First-principles data

| compound | space group | functional | result |
|---|---|---|---|
| Au2MgF12 | No. 15 | DFT-r2SCAN | effective hole mass along a direction tilted 6° from the normal to the b–c plane 4.2 m₀; hole band mass in a direction inclined at 6° to [001] 8.3 m₀; mh* along b 22 m₀ |
| Tl2Sc2TeS6 | C2/m | r²SCAN+rVV10 shifted to the HSE06 gap | computed optical absorption onset relative to Eg 0.36 eV; lowest photon energy with direct absorption coefficient α_dir ≥ 10 μm⁻¹ 2.33 eV; linear absorption coefficient (direct transitions, 589 nm) 0.00 per μm; ideal solar cell efficiency for a 0.5 μm thick absorber with direct absorption only 14.2 % |
| InGeAsS | P3m1 | r²SCAN+rVV10 | energy separation between the two highest valence bands 0.82 eV |
| MoTl3Cl7 | No. 8 | DFT-HSE06 | computed direct gap Eg^dir 1.29 eV |